Relaxed structures from a DFT study of interstitial H near the interface of HfO2/SiO2 on Si(001)

They can include metastable forms and reference structures, such as a clean host or a free molecule. Learned potentials proposed many of the starting structures, and made any amorphous part.

A periodic cell (H5Hf33O130Si122, net moment 1 μB), relaxed in r2SCAN:
290
Lattice="10.8885 0 0 0 10.8885 0 1.0762 -0.3654 37.9438" pbc="T T T"
O 2.88 2.703 0.103
O 8.338 8.086 0.147
Si 4.049 3.837 0.288
Si 9.467 9.255 0.287
Si 1.628 1.705 0.442
Si 2.004 7.034 0.358
Si 4.111 9.356 0.406
Si 7.231 6.947 0.512
Si 7.527 1.784 0.592
Si 9.191 3.561 0.621
Si 0.257 8.134 1.544
Si 2.851 0.023 1.619
Si 8.494 0.003 1.729
Si 5.688 2.77 1.656
Si 3.034 5.45 1.702
Si 5.647 8.174 1.73
Si 8.327 5.368 1.816
Si 0.125 2.749 1.85
Si 4.287 1.364 2.978
Si 9.801 6.784 3.006
Si 1.544 9.517 3.003
Si 7.042 9.553 3.05
Si 1.576 4.147 3.069
Si 4.35 6.79 3.118
Si 9.802 1.284 3.197
Si 6.932 4.092 3.168
Si 5.644 0.015 4.382
Si 2.942 2.727 4.369
Si 8.362 2.694 4.429
Si 0.232 5.479 4.44
Si 2.926 8.175 4.376
Si 8.417 8.153 4.367
Si 5.649 5.46 4.529
Si 0.274 10.825 4.491
Si 1.622 1.363 5.785
Si 6.998 1.353 5.777
Si 4.262 4.069 5.798
Si 9.744 4.079 5.768
Si 1.586 6.836 5.779
Si 7.068 6.826 5.8
Si 4.295 9.53 5.758
Si 9.748 9.488 5.791
Si 8.376 -0.012 7.104
Si 0.227 2.719 7.12
Si 5.652 2.72 7.125
Si 2.924 5.462 7.126
Si 5.674 8.182 7.127
Si 2.965 0.009 7.15
Si 8.405 5.44 7.151
Si 0.22 8.15 7.153
Si 4.328 1.372 8.514
Si 9.729 1.354 8.467
Si 1.573 4.107 8.483
Si 7.012 4.074 8.487
Si 4.306 6.802 8.484
Si 9.756 6.8 8.527
Si 1.583 9.521 8.491
Si 7.04 9.539 8.495
Si 11.07 -0.027 9.817
Si 8.36 2.701 9.839
Si 2.968 2.777 9.823
Si 5.662 5.439 9.849
Si 2.964 8.174 9.845
Si 5.707 0.019 9.857
Si 11.11 5.437 9.873
Si 8.38 8.171 9.865
Si 1.576 1.374 11.063
Si 9.695 4.079 11.185
Si 1.597 6.816 11.208
Si 7.002 6.811 11.212
Si 4.366 9.53 11.189
Si 7.041 1.354 11.277
Si 4.329 4.099 11.261
Si 9.718 9.532 11.257
Si 2.979 0.081 12.393
Si 11.074 2.651 12.419
Si 5.69 2.725 12.646
Si 2.978 5.51 12.594
Si 8.353 5.459 12.563
Si 5.692 8.177 12.62
Si 11.123 8.171 12.57
Si 8.344 -0.042 12.687
Si 1.54 4.037 13.7
Si 1.68 9.606 13.743
Si 4.292 1.31 13.924
Si 9.799 1.324 13.92
Si 9.745 6.813 13.925
Si 7.026 4.12 14.017
Si 4.264 6.917 14.041
Si 7.013 9.479 14.146
Si 2.635 2.516 15.056
Si 10.951 5.18 15.063
Si 0.572 0.187 15.16
Si 8.743 2.973 15.175
Si 3.29 8.772 15.217
Si 5.105 10.398 15.233
Si 5.864 5.766 15.3
Si 8.251 7.845 15.451
O 1.583 1.391 15.617
O 9.859 4.084 15.684
O 7.073 6.762 15.772
H 0.854 5.805 16.148
O 3.066 3.338 16.398
O 8.184 2.201 16.509
H 5.38 -0.06 16.636
O 11.21 10.254 16.569
O 5.125 5.408 16.715
O 2.503 8.654 16.693
O 8.918 8.106 16.947
Si 1.295 9.366 17.533
Si 2.6 3.39 17.943
O 6.481 3.555 17.914
Si 7.869 2.727 18.001
O 10.038 5.923 17.986
O 1.075 3.982 18.081
Si 5.317 4.657 18.118
Si 9.795 7.515 18.182
O 11.233 8.256 18.233
O 9.229 3.481 18.511
O 2.692 1.907 18.561
O 3.83 4.221 18.635
Si 10.508 4.505 18.633
O 1.971 10.265 18.704
O 7.469 1.504 18.958
O 5.942 5.587 19.296
Si 2.078 0.774 19.515
O 9.015 7.747 19.625
O 0.577 1.301 19.885
O 6.681 10.082 19.977
Si 7.546 0.558 20.245
O 10.728 4.763 20.211
O 9.14 0.268 20.446
Si 6.383 5.199 20.804
O 2.936 0.609 20.874
Si 10.402 1.053 21.046
O 7.83 4.553 21.094
Si 9.201 8.005 21.215
Hf 6.001 8.809 21.293
O 5.283 4.166 21.443
O 6.373 6.671 21.514
O 7.086 1.228 21.635
O 10.361 8.976 21.594
O 3.254 5.774 21.672
Hf 9.725 4.489 21.813
O 10.039 2.437 21.896
O 4.148 8.25 21.901
O 7.855 8.576 22.045
O 9.331 6.6 22.084
O 2.837 3.167 22.173
Si 3.888 4.379 22.194
O 1.548 7.714 22.152
O 11.058 0.305 22.334
Si 3.011 7.201 22.373
O 5.414 10.28 22.563
Hf 3.14 1.061 22.784
Hf 0.694 9.254 23.118
O 11.289 4.837 23.153
Hf 7.582 6.655 23.324
O 2.584 9.978 23.282
Hf 6.584 0.866 23.516
O 4.912 1.975 23.559
O 1.584 1.841 23.751
O 6.464 5.031 23.819
Hf 10.431 1.569 23.939
O 3.842 4.608 23.858
O 8.406 2.007 24
O 8.855 4.888 23.96
O 5.878 7.631 24.043
O 3.338 7.218 24.051
Hf 4.436 9.211 24.108
Hf 1.844 3.851 24.176
Hf 10.424 6.053 24.734
O 11.458 7.851 24.66
O 10.636 10.636 24.736
O 8.723 7.469 24.795
O 6.211 10.163 24.886
O 3.702 0.369 25.047
Hf 7.492 3.626 24.997
Hf 5.036 5.949 24.979
O 10.983 3.102 25.261
O 6.57 1.694 25.536
O 1.371 5.503 25.477
Hf 4.524 2.232 25.685
O 2.695 3.052 25.932
O 5.584 4.046 25.933
Hf 2.145 7.342 26.01
O 3.698 8.795 26.019
O 6.696 6.31 26.333
O 3.756 6.056 26.511
O 8.611 9.774 26.54
O 9.797 6.037 26.626
Hf 6.809 -0.225 26.735
Hf 8.299 7.601 26.789
Hf 10.52 10.458 26.779
O 1.449 0.815 26.898
O 7.984 3.783 26.897
O 1.258 9.139 26.878
Hf 3.026 10.51 26.881
O 9.916 1.486 27.038
Hf 0.918 2.756 27.145
O 4.694 0.921 27.343
O 6.486 8.844 27.562
Hf 6.496 4.943 27.881
O 1.921 6.911 28.086
O 9.968 7.943 28.087
O 7.25 1.151 28.185
O 10.36 3.943 28.212
Hf 8.842 2.526 28.352
O 4.876 3.715 28.446
O 2.189 3.835 28.362
Hf 3.384 5.479 28.476
O 8.026 6.168 28.567
Hf 9.955 5.881 28.771
O 5.216 6.431 28.838
O 2.767 9.727 28.854
O 10.612 10.355 28.874
Hf 0.834 8.526 28.974
Hf 5.56 1.893 29.151
O 0.863 1.943 29.416
O 7.263 3.491 29.393
Hf 5.711 8.373 29.364
O 5.359 10.52 29.664
O 3.674 1.539 29.861
Hf 2.332 3.008 30.223
O 11.077 6.952 30.201
O 9.22 1.895 30.266
O 3.063 5.103 30.397
O 7.32 8.262 30.357
Hf 3.555 10.406 30.506
Hf 10.846 0.526 30.568
O 9.535 4.66 30.79
O 4.357 8.507 30.909
O 0.942 9.428 30.876
O 5.851 2.451 31.22
Hf 7.899 3.238 31.364
O 1.894 0.934 31.628
O 1.134 4.014 31.695
Si 7.66 8.485 31.916
Si 10.541 4.528 32.026
O 3.525 3.281 32.08
O 7.076 4.937 32.085
O 9.153 8.004 32.15
Hf 11.135 8.001 32.123
O 9.835 0.09 32.258
O 2.322 7.152 32.273
O 7.378 10.019 32.323
Si 4.863 2.496 32.515
Hf 2.838 5.166 32.472
O 7.8 1.75 32.656
O 3.066 9.827 32.696
O 6.498 7.616 32.75
Si 8.376 0.277 32.93
O 4.252 1.02 32.857
O 10.794 5.932 32.884
Hf 3.962 8.017 32.943
Si 2.688 0.488 32.997
O 4.744 5.952 32.951
O 9.852 3.492 33.089
Si 6.412 5.975 33.09
O 5.432 3.249 33.842
H 10.597 5.837 33.844
O 11.163 8.772 33.943
O 1.901 0.778 34.334
O 2.331 5.205 34.375
O 7.181 5.854 34.515
O 8.277 0.09 34.553
Si 9.991 3.395 34.765
O 3.361 7.601 34.786
O 11.505 2.86 35.132
O 9.667 4.945 35.176
O 9.235 7.476 35.214
O 3.478 2.527 35.317
O 8.751 2.543 35.298
Si 5.109 2.767 35.395
Si 2.38 6.445 35.425
Si 10.719 8.185 35.378
O 6.189 1.537 35.536
Si 1.958 1.931 35.488
Si 8.477 6.067 35.487
Si 7.806 1.236 35.596
O 11.751 6.968 35.66
O 5.442 3.795 36.609
O 10.804 9.236 36.621
O 1.887 1.218 36.928
O 2.811 5.891 36.88
O 7.905 5.939 36.983
O 8.17 0.764 37.077
H 5.831 9.57 37.137
H 10.706 3.643 37.223
O 4.109 7.857 37.841

A periodic cell (H5Hf33O130Si122, charge -1), relaxed in r2SCAN:
290
Lattice="10.8885 0 0 0 10.8885 0 1.0762 -0.3654 37.9438" pbc="T T T"
O 2.826 2.761 0.132
Si 1.914 7.124 0.199
O 8.264 8.16 0.248
Si 3.992 3.903 0.255
Si 9.356 9.368 0.301
Si 1.567 1.756 0.385
Si 4.072 9.428 0.384
Si 7.18 6.98 0.498
Si 7.477 1.862 0.574
Si 9.155 3.623 0.595
Si 0.202 8.219 1.476
Si 2.8 0.086 1.597
Si 5.63 2.84 1.638
Si 2.934 5.54 1.608
Si 5.584 8.214 1.711
Si 8.402 0.085 1.761
Si 0.07 2.787 1.826
Si 8.294 5.419 1.811
Si 4.237 1.421 2.957
Si 1.527 4.209 3.015
Si 9.77 6.858 2.968
Si 1.486 9.567 2.968
Si 6.963 9.599 3.045
Si 4.265 6.83 3.071
Si 9.747 1.345 3.196
Si 6.892 4.141 3.153
Si 2.889 2.789 4.343
Si 8.366 8.204 4.348
Si 5.576 0.062 4.379
Si 8.312 2.749 4.441
Si 0.184 5.531 4.407
Si 2.867 8.224 4.357
Si 0.224 -0.016 4.476
Si 5.586 5.511 4.497
Si 4.235 9.574 5.75
Si 1.572 1.415 5.765
Si 6.945 1.392 5.771
Si 4.214 4.116 5.782
Si 9.701 4.139 5.759
Si 1.535 6.877 5.763
Si 7.011 6.872 5.776
Si 9.699 9.533 5.779
Si 8.328 0.028 7.104
Si 2.909 0.055 7.145
Si 5.6 2.762 7.123
Si 11.067 2.766 7.115
Si 2.876 5.504 7.12
Si 8.35 5.488 7.144
Si 5.624 8.225 7.12
Si 11.058 8.189 7.146
Si 4.281 1.408 8.512
Si 9.685 1.393 8.463
Si 1.53 4.145 8.48
Si 6.966 4.112 8.485
Si 4.263 6.838 8.48
Si 9.707 6.838 8.524
Si 1.533 9.559 8.487
Si 6.994 9.574 8.494
Si 11.022 0.008 9.822
Si 8.316 2.736 9.843
Si 2.923 2.812 9.828
Si 2.918 8.208 9.847
Si 5.661 0.051 9.861
Si 5.617 5.474 9.854
Si 11.063 5.471 9.875
Si 8.334 8.204 9.872
Si 1.534 1.405 11.068
Si 9.656 4.107 11.192
Si 1.555 6.845 11.211
Si 6.962 6.838 11.221
Si 4.325 9.557 11.195
Si 6.998 1.383 11.281
Si 4.288 4.13 11.267
Si 9.675 9.562 11.262
Si 2.938 0.108 12.398
Si 11.036 2.678 12.433
Si 2.936 5.537 12.604
Si 8.312 5.48 12.577
Si 5.655 8.202 12.635
Si 11.081 8.197 12.576
Si 8.301 -0.016 12.696
Si 5.649 2.752 12.655
Si 1.507 4.059 13.717
Si 1.645 9.625 13.746
Si 4.253 1.329 13.929
Si 9.764 1.34 13.928
Si 9.71 6.832 13.934
Si 6.99 4.134 14.035
Si 4.233 6.93 14.053
Si 6.981 9.5 14.162
Si 2.603 2.533 15.074
Si 10.914 5.199 15.078
Si 0.536 0.197 15.172
Si 8.706 2.976 15.196
Si 3.258 8.787 15.219
Si 5.07 10.419 15.241
Si 5.829 5.774 15.325
Si 8.224 7.859 15.472
O 1.543 1.408 15.613
O 9.818 4.1 15.678
O 7.034 6.784 15.767
H 0.815 5.828 16.16
O 3.046 3.337 16.414
O 8.166 2.187 16.52
H 5.337 -0.032 16.642
O 11.183 10.258 16.571
O 5.107 5.407 16.736
O 2.47 8.659 16.681
O 8.899 8.097 16.958
Si 1.271 9.37 17.543
O 6.456 3.528 17.895
Si 7.85 2.708 18.024
Si 2.58 3.384 17.967
O 10.022 5.915 17.996
O 1.055 3.98 18.072
Si 5.31 4.643 18.141
Si 9.778 7.505 18.205
O 11.216 8.248 18.222
O 9.214 3.474 18.497
O 2.669 1.899 18.574
O 3.817 4.213 18.645
Si 10.491 4.496 18.658
O 1.964 10.266 18.693
O 7.453 1.489 18.98
O 5.962 5.56 19.301
Si 2.075 0.759 19.542
O 9.005 7.75 19.634
O 0.575 1.268 19.916
O 6.675 10.058 20
O 10.731 4.737 20.223
Si 7.541 0.532 20.272
O 9.14 0.249 20.445
Si 6.418 5.177 20.817
O 2.954 0.571 20.876
Si 10.397 1.021 21.082
O 7.858 4.506 21.069
Si 9.22 7.987 21.233
Hf 6.017 8.789 21.347
O 5.309 4.145 21.437
O 6.428 6.653 21.508
O 10.409 8.93 21.582
O 7.09 1.2 21.661
O 3.274 5.739 21.664
O 4.16 8.207 21.831
O 10.05 2.409 21.914
Hf 9.74 4.448 21.851
O 9.339 6.567 22.067
O 7.891 8.573 22.07
O 2.887 3.119 22.17
Si 3.914 4.351 22.197
O 1.57 7.668 22.173
O 11.035 0.255 22.36
Si 3.042 7.17 22.371
O 5.392 10.274 22.595
Hf 3.189 1.01 22.799
O 11.327 4.795 23.148
Hf 0.718 9.212 23.146
Hf 7.621 6.636 23.347
O 2.61 9.934 23.289
Hf 6.607 0.83 23.558
O 4.931 1.941 23.601
O 1.62 1.781 23.726
O 3.866 4.591 23.849
O 6.507 5.002 23.8
O 8.897 4.853 23.948
Hf 10.467 1.501 24.001
O 8.443 1.955 24.013
O 3.392 7.204 24.043
O 5.912 7.618 24.019
Hf 1.877 3.8 24.18
Hf 4.458 9.191 24.162
Hf 10.476 6.016 24.744
O 11.508 7.811 24.684
O 8.785 7.444 24.783
O 10.688 10.563 24.76
O 6.264 10.124 24.9
Hf 7.534 3.591 25.01
Hf 5.075 5.909 24.974
O 3.759 0.295 25.071
O 11.04 3.045 25.265
O 1.425 5.457 25.469
O 6.617 1.652 25.55
Hf 4.579 2.171 25.743
O 2.755 2.977 25.889
O 5.625 3.991 25.899
Hf 2.201 7.286 26.047
O 3.767 8.739 26.057
O 6.748 6.247 26.294
O 3.81 5.991 26.507
O 8.645 9.755 26.518
O 9.832 5.971 26.607
O 1.505 0.732 26.847
Hf 8.351 7.572 26.787
Hf 10.572 10.362 26.833
Hf 6.858 10.615 26.773
O 8.042 3.737 26.894
O 1.342 9.082 26.906
Hf 3.057 10.429 26.95
O 9.975 1.409 27.042
Hf 0.986 2.673 27.176
O 4.741 0.853 27.355
O 6.566 8.773 27.559
Hf 6.557 4.897 27.873
O 10.02 7.939 28.006
O 2.02 6.879 28.096
O 7.326 1.118 28.169
O 10.441 3.886 28.185
O 2.296 3.746 28.307
Hf 8.936 2.469 28.384
O 4.961 3.631 28.399
Hf 3.432 5.431 28.507
O 8.048 6.176 28.533
Hf 9.989 5.824 28.759
O 5.284 6.355 28.859
O 2.806 9.706 28.918
O 10.666 10.293 28.903
Hf 0.859 8.459 29.063
Hf 5.661 1.864 29.188
O 0.963 1.822 29.324
O 7.334 3.439 29.39
Hf 5.904 8.278 29.413
O 5.518 10.472 29.626
O 3.798 1.482 29.883
O 11.102 6.861 30.084
Hf 2.396 2.918 30.201
O 9.309 1.844 30.267
O 2.973 5.008 30.37
O 7.519 8.178 30.403
Hf 3.726 10.349 30.52
Hf 10.959 0.449 30.615
O 9.546 4.607 30.681
O 4.553 8.485 30.88
O 0.885 9.309 30.969
O 5.87 2.505 31.223
Hf 7.954 3.199 31.393
O 2.007 0.832 31.576
O 1.058 3.59 31.616
Si 10.602 4.448 31.885
Si 7.843 8.316 31.987
O 3.5 3.321 32.105
O 7.124 4.88 32.094
O 2.547 7.145 32.078
O 9.953 0.186 32.32
O 9.265 7.684 32.278
Hf 11.28 7.853 32.398
O 7.614 9.865 32.378
Si 4.856 2.567 32.505
Hf 2.528 5.149 32.469
O 11.291 5.745 32.504
O 7.794 1.653 32.615
O 3.237 9.795 32.655
O 6.576 7.527 32.753
O 4.317 1.062 32.859
Hf 4.133 7.894 32.918
Si 8.474 0.233 32.954
Si 2.792 0.433 32.969
O 9.759 3.586 33.026
O 4.78 5.888 32.985
Si 6.424 5.886 33.113
O 5.465 3.288 33.834
H 1.323 7.187 33.922
O 10.919 9.004 34.017
O 1.967 0.766 34.284
O 2.339 5.241 34.408
O 7.212 5.782 34.537
O 8.304 0.103 34.581
Si 9.992 3.466 34.687
O 3.401 7.708 34.73
O 11.501 2.866 35.033
O 8.77 2.58 35.245
O 9.702 4.961 35.235
Si 2.191 6.668 35.246
O 3.489 2.541 35.309
O 9.175 7.522 35.307
Si 1.958 1.954 35.4
Si 5.113 2.803 35.362
Si 10.598 8.354 35.447
O 6.202 1.583 35.538
Si 8.508 6.063 35.484
Si 7.822 1.289 35.56
O 11.734 7.327 36.003
O 5.42 3.822 36.602
O 2.746 6.04 36.731
O 10.535 9.461 36.675
O 1.851 1.28 36.876
O 7.907 5.939 36.996
O 8.159 0.847 37.069
H 5.823 9.664 37.147
H 10.703 3.678 37.204
O 4.06 7.957 37.824

A periodic cell (H5Hf33O130Si122, charge -1), relaxed in r2SCAN:
290
Lattice="10.8885 0 0 0 10.8885 0 1.0762 -0.3654 37.9438" pbc="T T T"
O 3.054 8.356 0.017
O 2.87 2.787 0.162
O 8.357 8.171 0.197
Si 9.484 9.344 0.218
Si 4.051 3.91 0.25
Si 1.621 1.767 0.404
Si 2.041 7.149 0.444
Si 7.536 1.873 0.542
Si 7.252 7.013 0.474
Si 4.159 9.478 0.453
Si 9.213 3.651 0.603
Si 2.864 0.126 1.641
Si 5.698 2.85 1.636
Si 0.255 8.239 1.552
Si 8.507 0.086 1.687
Si 3.067 5.517 1.723
Si 5.683 8.24 1.735
Si 0.131 2.814 1.837
Si 8.341 5.445 1.812
Si 4.308 1.452 2.984
Si 9.814 6.863 3.003
Si 1.556 9.6 3.01
Si 7.072 9.63 3.036
Si 1.59 4.208 3.062
Si 4.381 6.857 3.128
Si 9.806 1.351 3.18
Si 6.947 4.162 3.157
Si 5.659 0.079 4.378
Si 2.953 2.798 4.383
Si 8.369 2.757 4.434
Si 0.242 5.542 4.434
Si 2.938 8.239 4.383
Si 8.43 8.226 4.375
Si 0.275 0.011 4.496
Si 5.671 5.52 4.541
Si 1.627 1.428 5.792
Si 7.005 1.412 5.782
Si 4.272 4.136 5.81
Si 9.754 4.143 5.77
Si 1.593 6.894 5.782
Si 7.082 6.89 5.809
Si 4.309 9.594 5.76
Si 9.759 9.553 5.801
Si 8.379 0.044 7.121
Si 0.229 2.778 7.136
Si 5.654 2.774 7.141
Si 2.927 5.52 7.144
Si 5.678 8.238 7.141
Si 2.968 0.063 7.16
Si 8.412 5.495 7.165
Si 0.225 8.204 7.165
Si 4.329 1.422 8.527
Si 9.733 1.406 8.484
Si 7.015 4.126 8.502
Si 1.576 4.16 8.499
Si 4.31 6.855 8.502
Si 9.761 6.851 8.541
Si 1.587 9.572 8.505
Si 7.042 9.591 8.51
Si 11.068 0.017 9.838
Si 2.965 2.822 9.843
Si 5.703 0.063 9.876
Si 8.357 2.746 9.861
Si 5.66 5.484 9.871
Si 11.107 5.481 9.893
Si 2.961 8.219 9.868
Si 8.378 8.214 9.884
Si 1.572 1.418 11.084
Si 9.692 4.12 11.207
Si 1.592 6.855 11.229
Si 7 6.852 11.235
Si 4.363 9.573 11.21
Si 7.033 1.394 11.297
Si 4.325 4.14 11.283
Si 9.714 9.571 11.277
Si 2.973 0.119 12.416
Si 11.065 2.687 12.445
Si 2.966 5.543 12.618
Si 8.344 5.491 12.591
Si 5.684 8.213 12.645
Si 11.111 8.201 12.592
Si 8.33 -0.01 12.707
Si 5.679 2.758 12.672
Si 1.53 4.069 13.729
Si 1.672 9.635 13.755
Si 9.786 1.351 13.937
Si 4.281 1.341 13.953
Si 7.014 4.148 14.044
Si 9.735 6.841 13.953
Si 4.254 6.946 14.06
Si 7.002 9.51 14.174
Si 2.616 2.537 15.086
Si 10.936 5.204 15.098
Si 0.551 0.199 15.176
Si 8.723 2.985 15.206
Si 3.272 8.795 15.239
Si 5.84 5.784 15.331
Si 5.091 10.425 15.263
Si 8.234 7.867 15.478
O 1.562 1.405 15.621
O 9.841 4.101 15.691
O 7.048 6.788 15.777
H 0.839 5.828 16.18
O 3.031 3.35 16.427
O 8.161 2.194 16.519
O 11.182 10.252 16.566
H 5.368 -0.031 16.663
O 5.093 5.424 16.732
O 2.468 8.657 16.693
O 8.899 8.117 16.962
Si 1.262 9.367 17.549
O 6.436 3.543 17.874
Si 7.824 2.716 18.02
Si 2.557 3.392 17.979
O 10.007 5.92 17.987
O 1.032 3.984 18.088
Si 5.286 4.651 18.134
Si 9.763 7.508 18.211
O 11.203 8.251 18.233
O 9.185 3.482 18.5
O 2.651 1.907 18.581
O 3.796 4.226 18.646
Si 10.464 4.503 18.664
O 1.948 10.272 18.694
O 7.407 1.498 18.967
O 5.93 5.564 19.3
Si 2.046 0.766 19.545
O 8.964 7.736 19.626
O 11.431 1.278 19.9
O 6.638 10.056 19.971
O 10.682 4.753 20.229
Si 7.503 0.53 20.253
O 9.105 0.256 20.41
Si 6.357 5.174 20.822
O 2.916 0.571 20.88
Si 10.356 1.027 21.062
O 7.795 4.503 21.076
Si 9.152 7.978 21.229
Hf 5.961 8.791 21.316
O 5.247 4.144 21.438
O 6.355 6.649 21.515
O 7.053 1.186 21.645
O 10.334 8.932 21.566
O 3.218 5.735 21.665
O 9.996 2.409 21.899
Hf 9.68 4.45 21.851
O 4.112 8.207 21.869
O 9.264 6.566 22.071
O 1.512 7.675 22.138
O 7.82 8.571 22.057
O 2.819 3.123 22.173
Si 3.855 4.347 22.207
O 10.992 0.258 22.335
Si 2.974 7.164 22.368
O 5.353 10.263 22.568
Hf 3.118 1.013 22.81
O 11.258 4.811 23.14
Hf 11.532 9.207 23.123
O 2.534 9.928 23.275
Hf 7.54 6.624 23.353
Hf 6.551 0.827 23.541
O 4.885 1.953 23.568
O 1.542 1.784 23.718
O 6.427 4.994 23.829
O 3.802 4.583 23.86
O 8.82 4.845 23.941
Hf 10.391 1.501 23.985
O 8.369 1.967 23.993
O 3.308 7.189 24.041
O 5.837 7.598 24.047
Hf 4.394 9.178 24.12
Hf 1.797 3.801 24.173
O 11.419 7.788 24.646
O 10.544 10.536 24.704
Hf 10.389 5.997 24.757
O 8.693 7.421 24.8
O 6.183 10.123 24.882
O 3.7 0.313 25.002
Hf 7.453 3.586 25.009
Hf 4.994 5.905 25.009
O 10.956 3.062 25.237
O 6.549 1.65 25.538
O 1.352 5.455 25.465
Hf 4.511 2.172 25.707
O 2.685 2.966 25.876
O 5.536 3.983 25.948
Hf 2.116 7.294 26.008
O 3.664 8.765 26.01
O 6.648 6.241 26.331
O 3.723 6.019 26.534
O 8.534 9.746 26.51
O 9.755 5.959 26.627
O 1.379 0.723 26.653
Hf 8.249 7.563 26.802
O 1.221 9.089 26.842
Hf 10.459 10.38 26.777
Hf 6.746 10.596 26.766
O 7.952 3.756 26.888
Hf 2.945 10.458 26.873
O 9.867 1.419 26.971
Hf 0.934 2.67 27.162
O 4.637 0.855 27.321
O 6.457 8.761 27.561
Hf 6.445 4.893 27.917
O 9.909 7.945 28.002
O 1.903 6.92 28.064
O 7.221 1.098 28.169
O 2.219 3.841 28.249
O 10.362 3.866 28.195
Hf 8.831 2.469 28.314
O 4.856 3.64 28.523
Hf 3.309 5.52 28.559
O 7.973 6.152 28.553
Hf 9.906 5.809 28.768
O 2.728 9.698 28.812
O 5.191 6.368 28.885
O 10.591 10.336 28.872
Hf 11.67 8.516 28.961
O 1.088 1.716 29.094
Hf 5.57 1.833 29.212
O 7.282 3.456 29.379
Hf 5.779 8.317 29.431
O 5.374 10.419 29.633
O 3.73 1.436 29.892
Hf 2.373 2.978 30.112
O 11.022 6.932 30.071
O 9.287 1.858 30.186
O 2.709 5.113 30.401
O 7.426 8.242 30.372
Hf 10.933 0.597 30.532
Hf 3.534 10.308 30.494
O 9.486 4.666 30.745
O 4.376 8.43 30.893
O 0.979 9.305 30.866
O 5.908 2.394 31.228
O 11.597 3.217 31.151
Hf 7.94 3.252 31.361
O 1.97 0.808 31.566
Si 10.659 4.319 31.841
O 3.632 3.415 31.861
Si 7.803 8.388 31.94
O 7.049 4.888 32.087
Hf 11.249 7.764 32.089
O 9.238 7.763 32.19
O 9.972 0.154 32.251
O 7.592 9.934 32.348
O 11.405 5.635 32.394
O 2.404 7.2 32.385
Si 4.856 2.577 32.464
O 7.877 1.717 32.607
Hf 2.63 5.081 32.624
O 6.582 7.583 32.742
O 3.24 9.85 32.697
Si 8.506 0.272 32.914
O 4.227 1.157 32.924
Si 2.736 0.478 32.98
O 4.784 5.973 33.022
Hf 4.057 7.963 32.989
O 9.826 3.563 33.055
Si 6.429 5.949 33.104
H 1.66 3.637 33.229
O 5.407 3.324 33.813
O 11.207 8.7 33.873
O 1.907 0.774 34.304
O 8.351 0.137 34.549
O 7.261 5.836 34.506
O 2.594 5.358 34.558
Si 10.013 3.459 34.706
O 3.5 7.792 34.908
O 8.739 2.627 35.247
O 11.445 2.818 35.218
O 9.731 4.959 35.249
O 3.482 2.538 35.348
Si 5.103 2.804 35.342
O 9.301 7.5 35.259
Si 10.788 8.201 35.333
Si 1.948 1.949 35.432
Si 7.831 1.311 35.529
O 6.206 1.59 35.492
Si 8.559 6.076 35.458
Si 2.53 6.622 35.519
O 11.893 7.116 35.795
O 5.441 3.821 36.589
O 10.791 9.312 36.57
O 1.911 1.238 36.908
O 8.171 0.866 37.045
O 2.911 6.015 36.987
O 7.942 6 36.971
H 10.772 3.761 37.239
H 5.873 9.682 37.181
